Calculated properties

* Na8Sr in I4/mmm: r2SCAN N(E_F) 0.561 per eV per atom
* Y3Cu2Ga in Cmcm: r2SCAN N(E_F) 0.725 per eV per atom